{"formula": "CF₃COOH adsorption complex on clean W(110)", "case": "molecularly adsorbed at 0.88 per nm²", "xc": "rev-vdW-DF2", "shortest bond from adsorbate C to surface W [angstrom]": 2.21}